First-principles data

Formula	Space group	Case	Functional	V/N [Å³ per atom]
ordered W0.5Mo0.5S2	#160	(0001)-plane biaxial strain: +2%	PBE+D3(BJ)	18